First-principles data

Compound  Space group  Case  Theory  Remark  Result
magnesium beryllium rhodium boride (Mg2BeRh5B2)  P4/mbm  boron-site gallium (Ga_{B}), 1/8 substitution  PBEsol  -  density of states within about 0.4 eV of the Fermi energy 0.370 states/eV per atom
Pt-Zn-Al compound PtZn2Al  P63/mmc  -  HSE06  -  density of states within about 0.4 eV of the Fermi energy 0.193 states/eV per atom
Ti-Cr-Ir compound Ti2CrIr  Fm-3m  chromium-site vanadium, V doping level: 12.5%  HLE17  doubtful  density of states within about 0.4 eV of the Fermi energy 0.839 states/eV per atom; spin polarization near EF -48.99 %; net spin magnetization integrated over the cell 9.409 Bohr magnetons; maximum site-projected spin moment 3.398 Bohr magnetons
Nb-W-Ir compound NbWIr2  Pmmm  neutral tungsten vacancy (V_{W}), 32-atom simulation cell  PBEsol  -  density of states within about 0.4 eV of the Fermi energy 0.752 states/eV per atom